First-principles data

CdMgSn2O6 (R3), -1.2% biaxial strain in the (11-20) plane / HSE (remark: doubtful: it includes the strain energy of another functional's geometry) / energy relative to the unstrained cell -2.874 meV/atom
yuanjiangite (AuSn), +2% [11-20] uniaxial strain / GGA-PBEsol (remark: doubtful) / energy relative to the unstrained cell 0.570 meV/atom
Li7TaO6 (R3), +0.5% biaxial strain in the (0001) plane / MACE-MPA-0 (machine-learned potential) / energy relative to the unstrained cell 0.264 meV/atom / mean in-plane stress, positive in tension 0.875 GPa
SnSiO4 (I41md), -1.2% biaxial strain in the (001) plane / rigid-ion Morse (force field) / energy relative to the unstrained cell 3.753 meV/atom / mean in-plane stress, positive in tension -4.976 GPa
orthorhombic manganese platinum telluride MnPtTe2 (Imm2, no. 44), +3.6% biaxial strain parallel to (001), zero out-of-plane strain / PET-OMat-S (machine-learned potential) / energy relative to the unstrained cell 24.67 meV/atom / mean in-plane stress, positive in tension 4.486 GPa
tetragonal SrCa6Cd intermetallic (P4/mmm, no. 123), biaxially strained by -0.8% in the (001) plane / PET-OMat-S (machine-learned potential) (remark: doubtful: it relaxed to a cell whose proportions differ from the given one's by over 8%) / energy relative to the unstrained cell 0.205 meV/atom / mean in-plane stress, positive in tension -0.104 GPa
tetragonal Zn2SSe (P-4m2, no. 115), biaxially strained by +1.6% in the (110) plane / Stillinger-Weber (force field) / energy relative to the unstrained cell 4.109 meV/atom / mean in-plane stress, positive in tension 1.889 GPa
orthorhombic ZnHgSeTe (Pmm2, no. 25), biaxially strained by -1% in the (100) plane / PBE+D3 / energy relative to the unstrained cell 1.597 meV/atom / mean in-plane stress, positive in tension -0.759 GPa
half-Heusler NbCoSb, +2.4% biaxial strain parallel to (001), zero out-of-plane strain / PET-OMAD-S (machine-learned potential) / energy relative to the unstrained cell 20.55 meV/atom / mean in-plane stress, positive in tension 7.568 GPa
orthorhombic gallium aluminum nitride GaAlN2 (Pmn21, no. 31), biaxially strained by -3% in the (100) plane / MACE-MPA-0 (machine-learned potential) / energy relative to the unstrained cell 21.67 meV/atom / mean in-plane stress, positive in tension -10.17 GPa
orthorhombic Ir3Co intermetallic (Cmmm, no. 65), biaxially strained by +0.75% in the (001) plane / PET-OMat-S (machine-learned potential) / energy relative to the unstrained cell 2.563 meV/atom / mean in-plane stress, positive in tension 3.941 GPa
rhombohedral tin carbide SnC (R3m, no. 160), biaxially strained by -1.5% in the (0001) plane / PET-MAD-S 1.6+D3(BJ) (machine-learned potential) / energy relative to the unstrained cell 7.852 meV/atom / mean in-plane stress, positive in tension -5.376 GPa
monoclinic hafnium zirconium oxide HfZrO4 (Pc, no. 7), biaxially strained by -1% in the (001) plane / PET-MAD-S 1.6 (machine-learned potential) / energy relative to the unstrained cell 3.332 meV/atom / mean in-plane stress, positive in tension -4.821 GPa
trigonal Al2SeS (P3m1, no. 156), biaxially strained by +1.6% in the (0001) plane / PET-MAD-S 1.6+D3(BJ) (machine-learned potential) / energy relative to the unstrained cell 5.147 meV/atom / mean in-plane stress, positive in tension 2.102 GPa
WMoN2 (P3m1), +0.75% biaxial strain in the (11-20) plane / SevenNet-0 (machine-learned potential) / energy relative to the unstrained cell 1.760 meV/atom / mean in-plane stress, positive in tension 3.168 GPa
CuPt-ordered InGaSb2 (R3m, no. 160), biaxially strained by -2.4% in the (0001) plane / PET-OMat-S (machine-learned potential) / energy relative to the unstrained cell 10.68 meV/atom / mean in-plane stress, positive in tension -2.204 GPa
monoclinic FeCd13 intermetallic (C2/m, no. 12), -3% [010] uniaxial strain / GGA-PBEsol (remark: doubtful) / energy relative to the unstrained cell 2.083 meV/atom
TaW3Si8 (I4/mmm), +3% uniaxial strain along [001], other dimensions held / MACE-MPA-0 (machine-learned potential) / energy relative to the unstrained cell 23.32 meV/atom / uniaxial stress, positive in tension 17.25 GPa
rhombohedral InAlAsSb (R3m, no. 160), applied [0001]–[11-20] shear of +6.75% / PET-OMAD-S (machine-learned potential) / energy relative to the unstrained cell 8.569 meV/atom / shear stress 1.412 GPa
Zr2AlN (P63/mmc), +1.6% biaxial strain in the (0001) plane / PET-MAD-S 1.6 (machine-learned potential) / energy relative to the unstrained cell 7.280 meV/atom / mean in-plane stress, positive in tension 4.283 GPa
monoclinic hafnium titanium oxide HfTiO4 (C2/m, no. 12), -1.5% [010] uniaxial strain / GGA-PBEsol / energy relative to the unstrained cell 2.073 meV/atom / uniaxial stress, positive in tension -3.248 GPa
trigonal calcium silver gallium antimonide CaAgGaSb2 (P3m1, no. 156), biaxially strained by -1% in the (0001) plane / MACE-MPA-0 (machine-learned potential) / energy relative to the unstrained cell 1.374 meV/atom / mean in-plane stress, positive in tension -0.800 GPa
W4S5Te3 (P3m1), +2% uniaxial strain along [1-100] / vdW-DF-cx / energy relative to the unstrained cell 3.622 meV/atom / uniaxial stress, positive in tension 3.330 GPa
orthorhombic gallium niobium oxide GaNbO4 (Pmc21, no. 26), applied [100]–[010] shear of +2.25% / SevenNet-0 (machine-learned potential) / energy relative to the unstrained cell 1.006 meV/atom / shear stress 0.833 GPa